First-principles data

ZnCdIn2Ga2Se4Te4 in C2 by B3LYP (remark: doubtful: it includes the strain energy of another functional's geometry) → ΔH_mix relative to CdInGaSe2Te2 (C2) and ZnInGaSe2Te2 (C2) 3.340 meV per atom